First-principles data

HSE06 on r²SCAN+rVV10 geometries predicts that (Al,Nb)-codoped HfO2 in the non-polar Pbcn phase, with Al on 3.12% and Nb on 3.12% of cation sites (0 GPa, Hf30AlNbO64 quasirandom supercell, single configuration) (remark: not checked against measurements) has a calculated E_gap (counting any defect levels) of 5.1 eV. HSE06 predicts that N on O's site in amorphous In-Ga-Zn oxide (In:Ga:Zn = 2:2:1) (at an O site originally bonded to Ga at 1.82 Å, Ga at 1.86 Å, Zn at 1.95 Å) (remark: a learned potential made the glass; not checked against measurements, and a related check on crystals missed; one site in one model) has a (+/-) charge transition level above the VBM of 1.94 eV. CCSD(T)//PBE0-D3(BJ) predicts that the gas-phase reaction W(O)Et4 → W(O)Et3 + Et has a reaction enthalpy for bond cleavage at 298 K of 188.6 kJ mol⁻¹. PBEsol gives an O guest atom in an interstitial hole of the asymmetric 70° (10 -6 -4 1)/(8 -6 -2 -9) grain boundary of A3 (hcp) Ru (rank 71 among 137 sites, lowest MLIP energy first, solute density 0.99 nm⁻²) (remark: not checked against measurements) an E_seg relative to the most stable site in bulk Ru (negative if bound) of -1.07 eV. ωB97M-V//ωB97X-D3(BJ) predicts that the gas-phase dissociative ionization e⁻ + AlMe3(NH3) → AlMe2(NH3) + CH3⁺ + 2 e⁻ (remark: not checked against measurements) has a 0 K thermochemical limit for the reaction of 13.53 eV. ωB97X-D3(BJ) predicts that ZrF4 + HCOOH → Zr(HCOO)F3 + HF (gas-phase protonolysis) has a Δ‡S at 298 K and 1 bar (singlet PES, referenced to separated reactants) of -157.1 J/(mol K) and a ZPE correction to the singlet barrier height measured from the isolated reactants of 0.6 kJ mol⁻¹. r2SCAN gives the In-Pd pair (In on Cu's site and Pd on Cu's site) in copper (Cu) in Fm-3m (108-site supercell, pair separation 4.41 Å, lattice-site separation 4.37 Å, 2 common host neighbors) a shortest palladium-copper distance of 2.56 Å and an offset Δr(Pd) from the lattice site of 0.02 Å. r²SCAN+rVV10 gives polar o-ZrO2 with 6.25% of the cations replaced by Ti ((111) film, in-plane biaxial strain -1%, a single quasi-random Zr30Ti2O64 configuration) an average AIM (Bader) charge of Ti of 2.35 e, an average AIM (Bader) charge of Zr of 2.69 e and an average AIM (Bader) charge of O of -1.33 e. optB88-vdW//r²SCAN+rVV10 gives the reaction [C2H3O2]* + MoO2Cl2 → Cl* + [C2H3O2]MoO2Cl* at a full inhibitor layer of acetic acid (bound by AcOH + OH* → C2H3O2* + H2O; 3.9 per nm²), less one molecule per cell, on amorphous Ta2O5 surface bearing 4.7 OH groups per nm² (1.27 nm² periodic slab model) (remark: not checked against measurements; in the adsorbed product the ligand only bridges to the surface; one patch of a glass that a learned potential made; the slab has a lower form) a ΔE, separated reactants → adsorbed products of -1.21 eV. B2GP-PLYP-D3(BJ)//ωB97X-D3(BJ) gives the gas-phase dissociative electron attachment e⁻ + GaMe2F → GaMe2⁻ + F (remark: not checked against measurements) a 0 K thermochemical limit for the reaction of 4.90 eV. HSE06 on r²SCAN geometries gives a Zn atom (bonded to 3 O; to 4 O without the defect; 3.26 Å from the defect) at an O vacancy holding two H (charge +2; as one H on metal and a hydroxyl; the missing O was bonded to 2 In and 1 Zn; nearest metals In at 2.0 Å, Zn at 2.5 Å, Zn at 2.8 Å, Zn at 3.7 Å and Ga at 4.0 Å) in InGaZnO4 (amorphous, low density, 4.75 g/cm³) (remark: such values missed their lab check; a learned potential made the glass; includes a lasting rearrangement of the glass) a ⁶⁷Zn NMR quadrupolar coupling parameter C_Q of 51.3 MHz. r²SCAN-D4//PBE0-D3(BJ) predicts that the gas-phase reaction Mg(OiPr)2 + H2O → Mg(OH)(OiPr) + iPrOH (remark: not checked against measurements; the saddle lies below the separated products; the reactants first form a complex; the barrier from the reactants' complex may be much higher) has an enthalpy of activation, ΔH‡, at T = 298 K for a single step, with separated reactants as the zero of enthalpy of -93.8 kJ mol⁻¹. PBE0-D3(BJ)//ωB97X-D3(BJ) gives the gas-phase ion-pair formation e⁻ + WCl5(NCMe) → WCl4(NCMe)⁺ + Cl⁻ + e⁻ (NCMe: acetonitrile) (remark: not checked against measurements) a 0 K thermochemical limit for the reaction of 6.38 eV. a collision-limit estimate on ωB97M(2)//PBE0-D3(BJ) gives the gas-phase reaction BCl2(NMe2) → BCl(NMe2) + Cl (remark: not checked against measurements) a log₁₀ of the upper-bound high-pressure-limit rate coefficient in s⁻¹ at 200 °C of -38.1, a log₁₀ of the upper-bound high-pressure-limit rate coefficient in s⁻¹ at 300 °C of -28.4 and a log₁₀ of the upper-bound high-pressure-limit rate coefficient in s⁻¹ at 400 °C of -21.6. HSE06 predicts that Ge at the In position in indium(III) phosphide (InP) (remark: this method missed its lab check) has a highest stable charge state of 1 e and a lowest thermodynamically stable charge state of 0.00 e. scalar-relativistic Hartree-Fock predicts that an isolated Si⁰–Sb⁰ atom pair (lowest state found, E(AB) − E(A) − E(B)) (remark: not checked against measurements) has a pair interaction energy at an interatomic distance of 0.7 Å of 491.2 eV, a pair interaction energy at an interatomic distance of 0.8 Å of 299.2 eV, a pair interaction energy at an interatomic distance of 0.9 Å of 186.0 eV, a pair interaction energy at an interatomic distance of 1 Å of 119.8 eV, a pair interaction energy at an interatomic distance of 1.1 Å of 79.76 eV and a pair interaction energy at an interatomic distance of 1.2 Å of 54.28 eV. PBE0-D3(BJ) predicts that the gas-phase reaction Ir(thd)(chd) + H2 → IrH(chd) + Hthd (chd: 1,3-cyclohexadiene, thd: 2,2,6,6-tetramethyl-3,5-heptanedionato) (remark: not checked against measurements) has a heat of reaction at 298 K (ΔH, negative if exothermic) of 148.4 kJ mol⁻¹ and a ΔS_rxn at 298 K and 1 bar of 83 J/(mol K). ωB97M-V/C-PCM//B3LYP-D4 gives the aqueous cleavage of the Si-O bond of Si(OH)-O at a corner of the cube Si8O12, whose other corners bear H (a cluster model of SiO2) by water (3 further explicit waters, in pure water, associative path) (remark: this method missed its lab check) a ΔG of the reactant complex vs. separated reactants (25 °C) of 15.2 kJ mol⁻¹, a Gibbs free energy change at 25 °C from the separated reactants to transition state 1 (Si-O bond-forming step) of 62.3 kJ mol⁻¹, a Gibbs energy of the addition intermediate at 25 °C measured from the isolated reactants of 61.4 kJ mol⁻¹, a relative Gibbs energy of TS2 at 25 °C (Si-O cleavage and 4 H transfers, separated reactants set to zero) of 103.4 kJ mol⁻¹ and a free energy of the product complex with respect to the isolated reactants at 25 °C of 21.0 kJ mol⁻¹. r²SCAN+rVV10 predicts that the reaction OH(surface) + 1/2 F2(g) → F(surface) + 1/2 O2(g) + 1/2 H2(g) on F-modified α-quartz SiO2(0001) with F in place of 0.7 OH per nm², on a surface of 9.7 geminal silanols per nm² (in-plane supercell area: 1.44 nm2) (remark: not checked against measurements) has a mean ΔE_rxn from zero up to this coverage of -0.44 eV. CCSD(T)//ωB97X-D3(BJ) predicts that the reaction IrI(CO)(g) + e⁻ → Ir(CO)⁻(g) + I(g) (remark: not checked against measurements; a ground state's spin is unsure) has a 0 K thermochemical limit for the reaction of 0.75 eV. HSE06 on r²SCAN+rVV10 geometries gives polar o-ZrO2 with 6.25% of the cations replaced by Ce (lattice-matched to the polar phase's (001) plane under 0% biaxial strain, own minimum-energy orientation, cation disorder from a single Zr30Ce2O64 SQS) (remark: not checked against measurements) a total energy relative to the ferroelectric orthorhombic (Pca2_1) film of 0.0 meV per formula unit. LC-ωPBE-D3(BJ)/SMD//B3LYP-D4 predicts that the reaction of the F⁻ anion with SiH(GeH3)F–GeH3 (model compound for SiGe) that cleaves the Si–Ge linkage in water (3 additional explicit H₂O, etchant at 1 mol L⁻¹, associative reaction path) (remark: this method missed its lab check; no saddle was found, so a constrained structure stands in for it; in ωB97M-V/SMD it lies below a neighboring minimum, so is no barrier from that side) has a Gibbs free energy change at 25 °C from the separated reactants to transition state 1 (Si-F bond-forming step) of 31.9 kJ mol⁻¹. r2SCAN predicts that interstitial H at the interface between SiO2 and Si0.75Ge0.25(001) strained to the Si lattice (8.3 Å from interface 1 on the Si0.75Ge0.25 side, q = +1: bonded to 1 Ge and 1 Si, q = -1: bonded to 1 Si) (remark: one site in one model; shallow levels aren't counted) has a charge state with minimum formation energy at the Si0.75Ge0.25 VBM of 1 e and a charge state with the lowest formation energy for EF at the CBM of Si0.75Ge0.25 of -1 e. PBE0-D3(BJ)//ωB97X-D3(BJ) gives gaseous Au(PH3) (name: (phosphine)gold) (remark: not checked against measurements) a vertical ionisation energy (VIE) of 6.70 eV, an adiabatic ionisation potential (AIP) of 6.56 eV, an E(neutral) − E(anion) with both at the neutral equilibrium geometry of 0.72 eV, an EA (adiabatic) of 1.39 eV and an anion VDE of 2.13 eV. HISS gives H interstitial in 3:1:2 (In:Ga:Zn) amorphous In-Ga-Zn oxide (site average, EF at the conduction-band edge, referenced to ½H2) (remark: a learned potential made the glass; not checked against measurements) an E_f (q = +1) of -0.66 eV and a formation energy E_form at net charge -1, using only hydride-type structures at net charge -1 of 0.83 eV. harmonic transition-state theory on optB88-vdW//rev-vdW-DF2 predicts that the reaction Mo(Cp)* → Mo* + (Cp)* on Si-terminated tetragonal MoSi2(112) (remark: the same calculation in rev-vdW-DF2 missed its lab check on barriers; the surface itself rearranges; a much lower path may exist) has a log10 of the reverse rate constant in s⁻¹ at 300 °C, per site at unit coverages of 8.9. r2SCAN gives the fcc Cu(001) / bcc Mo(001) junction (bottom layer named first, 8:5 surface-cell coincidence, residual strain ≤ 0.8%, close-packed rows at 18° to those of the preceding crystal) (remark: this method missed its lab check; an idealized interface; it has moments that may be an artifact) a work of adhesion of Mo on Cu of 3.38 J/m². ωB97M-V/C-PCM//B3LYP-D4 predicts that the aqueous cleavage of the Si-H bond of Si(AsH2)(SiH3)(OH)-H (a cluster model of silicon with arsenic) by OH⁻ (3 additional explicit H₂O, etchant at 1 mol L⁻¹, associative reaction path) (remark: this method missed its lab check) has a ΔG of the reactant complex vs. separated reactants (25 °C) of -16.6 kJ mol⁻¹, a Gibbs free energy change at 25 °C from the separated reactants to transition state 1 (Si-O bond-forming step) of 32.6 kJ mol⁻¹, a ΔG(INT1, adduct) at 25 °C relative to separated reactants of -15.8 kJ mol⁻¹, a free energy of the second transition state (Si–H bond breaking) relative to the isolated reactants at 25 °C of 32.6 kJ mol⁻¹, a relative Gibbs energy ΔG of INT2 (bond cleaved, incoming group bound to the central atom, 25 °C, separated reactants as zero) of 13.9 kJ mol⁻¹ and a free energy of the product complex with respect to the isolated reactants at 25 °C of -98.0 kJ mol⁻¹. PBE0-D3(BJ) gives the gas-phase reaction Cd(NEtMe)2 → CdH(NEtMe) + MeN=CHMe (remark: not checked against measurements) a heat of reaction at 298 K (ΔH, negative if exothermic) of 54.4 kJ mol⁻¹ and a ΔS_rxn at 298 K and 1 bar of 169 J/(mol K). r²SCAN+rVV10 gives a substrate-free Hf0.5Zr0.5O2 film 8 cation layers thick, cut parallel to the (011) plane of the monoclinic P21/c crystal (cations ordered in alternating Hf and Zr planes, 4 H2O per surface, in-plane cell area 38 Å²) (remark: not checked against measurements; some molecules are loosely bound and turn easily; sensitive to the arrangement of H) a mean length of the bonds from μ_3-OH to cations on the higher-vacuum-level face of 2.26 Å, a mean Bader charge on OH coordinated to 3 cations on the higher-vacuum-level side of -0.69 e, a mean Bader charge of H2O bound to no cations (at the face with the higher vacuum level) of -0.03 e, a mean bond length of H2O with 1 nearest-neighbour cation at the face of higher vacuum energy of 2.32 Å and a mean net charge per H2O from Bader analysis (bound to 1 cation, higher-vacuum-level face) of -0.01 e. r²SCAN+rVV10 gives the reaction O-H* + O-Zr(NMe2)3* → (O)2Zr(NMe2)2* + HNMe2 (later ligand exchange; following O-H* + Zr(NMe2)4 → O-Zr(NMe2)3* + HNMe2; the grafted Zr is bonded to two O of the surface) on hydroxylated monoclinic ZrO2(-111), with 4.5 bridging OH per nm² (1.33 nm² cell) (remark: not checked against measurements; other bonds change too) an overall reaction energy, products separated of 1.57 eV and a ΔE_des of the gaseous product of 0.95 eV. r²SCAN+rVV10//rev-vdW-DF2 predicts that a layer of Br adatoms on C54-TiSi2(131) with Si/Ti termination (lattice constants a < b < c) (periodic surface cell of 1.11 square nanometres) (remark: not checked against measurements) has an integral formation energy per adsorbate at 0.9 nm⁻², referred to gaseous Br2 of -2.69 eV, an integral formation energy per adsorbate at 1.8 nm⁻², referred to gaseous Br2 of -2.66 eV, an integral formation energy per adsorbate at 2.7 nm⁻², referred to gaseous Br2 of -2.64 eV, an integral formation energy per adsorbate at 4.5 nm⁻², referred to gaseous Br2 of -2.43 eV, an integral formation energy per adsorbate at 5.4 nm⁻², referred to gaseous Br2 of -2.38 eV and an integral formation energy per adsorbate at 7.2 nm⁻², referred to gaseous Br2 of -2.06 eV.